r2SCAN gives BiSb5Te8 (Immm, no. 71) a volume per atom of 34.0 Å^3/atom.

PBEsol gives Pb4Pd (Ccce, no. 68) a volume per atom of 26.7 Å^3/atom.

HSE06+D3(BJ) predicts that a sheet of CoMn2O6 (P-31m, no. 162) (layer count 2) has a calculated band-gap energy of 2.82 eV.

BEEF-vdW gives Ga2PdRu (Fm-3m, no. 225) an electronic density of states near the Fermi level (within about 0.2 eV) of 0.420 states/eV per atom and a mean Fermi velocity ⟨v_F⟩ of 5.027 10⁵ m/s.

r2SCAN predicts that a tellurium-for-arsenic substitution in In6P3As2Sb (P1, no. 1) (1 in every 6 substituted) (remark: doubtful) has a ΔE_sub of 0.61 eV.

PBEsol predicts that a neutral Zr vacancy in Zr2RuGa8 (P4/mmm) (44-atom cell, from the pure elements) has a formation enthalpy of 2.17 eV.

PBEsol predicts that a (10-10)-oriented ZrTl2F6 surface (P-3m1, no. 164) (21.0 Å thick film) has an electron affinity (EA) of 2.26 eV.

HSEsol gives a (100) film of MgRb2HF3 (thickness ≈ 10 Å, indexed as {100} in the underlying tetragonal cell) an ionization energy of 5.36 eV.

PET-OMat-S (machine-learned potential) gives Al4CuCo2Ru (I4/mmm, no. 139) a lowest zone-centre optic mode frequency (negative when imaginary) of 136.7 cm⁻¹.

r2SCAN predicts that a neutral vacant aluminum site (next to 12 Al, 1 Ca and 1 Rh) in Al11RhCa (P-1, no. 2) (calculated in a cell of 26 atoms) has an electronic density of states near the Fermi level (within about 0.4 eV) of 0.352 states/eV per atom.

PBEsol predicts that Li2RbF3 (I4/mmm, no. 139) has a second-order elastic constant C33 of 87.38 GPa, a second-order elastic constant C44 of 18.85 GPa and a Poisson's ratio from the Hill-averaged bulk and shear moduli of 0.339.

MACE-MPA-0 (machine-learned potential) predicts that TiZr2HfN4 (P-6m2, no. 187) has a volume per atom of 11.4 Å^3/atom.

rev-vdW-DF2 gives a neutral vacant silicon site in CoRuTa2Si2 (R-3m, no. 166) (calculated in a cell of 24 atoms) an electronic density of states near the Fermi level (within about 0.4 eV) of 0.657 states/eV per atom.

HSE06 gives a (10-10)-oriented Al3CuNb2 surface (P63/mmc, no. 194) (8.8 Å thick film) an electronic density of states near the Fermi level (within about 0.2 eV) of 0.441 states/eV per atom.

PBEsol predicts that a (110)-oriented TaHfVC3 surface (I4mm, no. 107) (8.8 Å thick film) has a surface energy γ of 1.48 J m⁻².

HSE06 predicts that a (110)-oriented ordered In0.5Al0.5Bi surface (I-42d, no. 122) (7.0 Å thick film) has a calculated band-gap energy of 0.46 eV.